{"formula": "breaking in water of the tungsten–oxygen bond of WO₂(OH)-OWO₂OH, a cluster mimicking WO₃, by NH₂OH binding through its own oxygen", "case": "+3 explicit H₂O, c(etchant) = 1 mol/L, metal first coordinates the entering group, alternative to the most favorable path found", "xc": "ωB97M-V/C-PCM//B3LYP-D4", "remark": "this method missed its lab check; the metal has fewer neighbors than in many solids, so may react far more easily than its film; the metal may hold too few waters; ωB97M-V's barriers on metals are below measured ones; forms with a further bridge, which can be much lower, were left out", "Gibbs energy barrier at 25 °C (largest rise from the reactants or any minimum reached first) [kJ/mol]": 71.6}
{"formula": "GaN(101̄0) (clean surface)", "case": "etch step NF3(g) → 3 F (each on 1 Ga) + N (on 1 N), which frees N2, with the surface's Ga-N formed, and Ga-N and Ga-N parted (NF3 breaking its N-F bond), supercell cross-section 0.99 nm²", "xc": "HSE06-D3(BJ)//r²SCAN+rVV10", "remark": "not checked against measurements", "activation barrier (from the adsorbed state) [eV]": 0.41, "transition-state energy (relative to the separated reactants) [eV]": 0.09, "reverse barrier [eV]": 8.15, "overall barrier (largest rise from any state to a later one) [eV]": 0.41}
{"formula": "antipolar orthorhombic (Pbca) Hf0.5Zr0.5O2 with Zn on 3.12% of the cation sites and compensating vacancies on 1.56% of the O sites", "case": "clamped to the polar phase's (001) plane at 0% biaxial strain, in its own lowest orientation, one quasi-random Zr16Hf15ZnO63 cell", "xc": "r²SCAN+rVV10", "remark": "not checked against measurements", "shortest edge of the pseudocubic cell [Å]": 5.038, "middle edge of the pseudocubic cell [Å]": 5.064, "longest edge of the pseudocubic cell [Å]": 5.243}
{"formula": "wet-etch reaction in which aqueous OH⁻ breaks the Si-Si bond of silicon modeled as a Si(OH)₃-SiH₂F cluster", "case": "3 additional explicit water molecules, 1 M etchant, associative mechanism", "xc": "r²SCAN-D4/SMD//B3LYP-D4", "remark": "this method missed its lab check", "Gibbs energy barrier at 25 °C (largest rise from the reactants or any minimum reached first) [kJ/mol]": 52.3, "log10 of the Eyring rate per bond in s⁻¹ (25 °C, 1 mol/L of etchant)": 3.6}
{"formula": "Ca-Ni-In compound CaNiIn₄", "sg": "Cmcm", "case": "grain-boundary-free, perfectly rough surfaces (p = 0), orientationally averaged", "xc": "RPBE + a Boltzmann size-effect model", "remark": "not checked against measurements; its bulk resistivity comes from a calculation that missed its lab check", "thin-film resistivity at 295 K (5 nm thick) [μΩ cm]": 34.4, "thin-film resistivity at 295 K (10 nm thick) [μΩ cm]": 26.2, "thin-film resistivity at 295 K (20 nm thick) [μΩ cm]": 21.8, "thin-film resistivity at 295 K (50 nm thick) [μΩ cm]": 19.2}
{"formula": "*SiH(CH₃)₃ → *Si(CH₃)₃ + *H on Ru(0001) predosed with chlorine to 5.9 atoms nm⁻²", "case": "cell cross-section 1.02 nm^2", "xc": "r²SCAN+rVV10//rev-vdW-DF2", "remark": "the same calculation in rev-vdW-DF2 missed its lab check on clean surfaces' barriers", "activation barrier from the adsorbed reactant [eV]": 0.19}
{"formula": "second transition structure for hydrolytic Si-N bond cleavage by aqueous H₃O⁺ in the Si(OH)₃-NHSiH₃ cluster model of silicon nitride", "case": "4 further explicit waters, etchant at 1 mol/L, associative path; at this point: H transfer", "xc": "ωB97M-V/SMD//B3LYP-D4", "Si-N Wiberg bond order (bond to the leaving group)": 0.43, "intrinsic atomic orbital charge on the central Si [e]": 1.86, "intrinsic atomic orbital charge on the leaving N [e]": -0.93}
{"formula": "atomic Cl on NiSi₂(111), Si termination, precovered by 8.7 Cl per nm²", "case": "cell cross-section 1.15 nm^2", "xc": "RPBE//rev-vdW-DF2", "remark": "the same calculation in rev-vdW-DF2 missed its lab check on clean surfaces; the surface itself rearranges; the layer rearranges into a higher form than its reference, and a lower one may exist", "adsorption energy (negative if bound) [eV]": -1.39, "change in adsorption energy from the clean surface (positive if weaker) [eV]": 1.82}
{"formula": "aqueous oxidation of the Si-H bond of Si(OSiH₃)₂(SiH₃)-H (a cluster model of silicon's native oxide) by H₂O₂ with HF", "case": "stepwise oxidation mechanism, with 3 additional explicit waters, etchant as a preformed complex at 1 M", "xc": "LC-ωPBE-D3(BJ)/SMD//B3LYP-D4", "remark": "this method missed its lab check", "Gibbs energy of the reactant complex relative to the separated reactants (25 °C) [kJ/mol]": 32.2, "Gibbs energy of the intermediate relative to the separated reactants (adduct, 25 °C) [kJ/mol]": 68.6, "Gibbs energy of the second transition state relative to the separated reactants (H-O forms, Si-H breaks, O-O breaks and H transfer, 25 °C) [kJ/mol]": 144.9, "Gibbs energy of the product complex relative to the separated reactants (25 °C) [kJ/mol]": -438.1}
{"formula": "BAs", "sg": "F4̄3m", "case": "under [111] uniaxial compressive stress", "xc": "r2SCAN", "volume change (at 0.8% compressive strain) [%]": -0.7, "volume change (at 2% compressive strain) [%]": -1.6, "volume change (at 4% compressive strain) [%]": -3.2, "volume change (at 6% compressive strain) [%]": -4.6, "volume change (at 8% compressive strain) [%]": -6.1, "volume change (at 10% compressive strain) [%]": -7.5}
{"formula": "quartz (SiO₂)", "sg": "P3₂21", "case": "Naᵢ–B_Si complex, most stable configuration of each charge state", "xc": "r2SCAN", "remark": "not checked against measurements", "relaxation volume (charge 0) [Å³]": 0.6, "slope of the formation energy with tensile biaxial strain in the (001) plane (charge 0) [meV/%]": -36, "slope of the formation energy with tensile strain under uniaxial stress along [100] (charge 0, minimum over orientations) [meV/%]": -42, "slope of the formation energy with tensile strain under uniaxial stress along [100] (charge 0, maximum over orientations) [meV/%]": 32}
{"formula": "amorphous gallium zinc oxide with an atomic Ga:Zn ratio of 1:5", "case": "Zn atom (bonded to 4 O at 1.89 to 1.99 Å), defect-free, melt-quenched sample 6", "xc": "r2SCAN", "remark": "such values missed their lab check; a learned potential made the glass", "quadrupole coupling C_Q of ⁶⁷Zn [MHz]": 17.6, "field-gradient asymmetry η": 0.13}
{"formula": "In₂O₃ in the amorphous phase", "case": "O atom (bonded to 4 In; 3.01 Å from the defect) (the lower in coupling of 2 such) at an O vacancy holding one H (charge +1; as H on metal; the missing O was bonded to 4 In; nearest metals In at 2.3 Å, In at 2.4 Å, In at 2.5 Å, In at 2.5 Å and In at 3.0 Å)", "xc": "r2SCAN", "remark": "such values missed their lab check; a learned potential made the glass; the sign means little, as η is near 1", "quadrupole coupling C_Q of ¹⁷O [MHz]": -0.60, "field-gradient asymmetry η": 0.93}
{"formula": "rutile SnO2", "sg": "P42/mnm", "case": "In on Sn's site next to interstitial H, charge +1, spin 1/2, about C1 symmetry, nucleus: Sn with 6 O at 2.05 to 2.08 Å, 4.8 Å from the atom with the most spin", "xc": "r²SCAN on HSE06 geometries", "remark": "the isotropic part lacks core polarization", "isotropic ¹¹⁹Sn hyperfine coupling a [MHz]": 25.5, "axial ¹¹⁹Sn hyperfine coupling b (A∥ = a + 2b) [MHz]": -0.43}
{"formula": "amorphous In-Zn oxide (In:Zn = 5:1)", "case": "O atom (bonded to 2 In and 2 Zn; 3.60 Å from the defect) at interstitial H (charge -1; as a hydroxyl; nearest metals Zn at 2.5 Å, Zn at 2.6 Å, In at 2.7 Å, In at 2.7 Å and In at 2.8 Å)", "xc": "r2SCAN", "remark": "not checked against measurements; a learned potential made the glass; it may ionize in a larger cell; metals trap two of the electrons, and in HSE06 such forms are almost never as stable as charge +1; without the cell's charged background, about 0.2 eV higher per unit of positive charge; with the core hole its sign may differ", "initial-state O 1s binding-energy shift (relative to its element's mean in the defect-free film) [eV]": -0.18, "initial-state O 1s binding-energy shift (relative to the same atom without the defect) [eV]": -0.14}
{"formula": "pristine Nb(110)", "case": "ordered monolayer of the phosphonic acid C8H19O3P (R-PO(OH)2 → RPO3H* + ½ H2, R = octyl), coverage 5.21 molecules nm⁻², 2 per surface cell", "xc": "r²SCAN+rVV10 on rev-vdW-DF2 geometries", "remark": "not checked against measurements", "reaction energy per molecule (from the uncoated surface and the gas, negative if favourable) [eV]": -3.80, "work function of the uncoated surface [eV]": 4.68}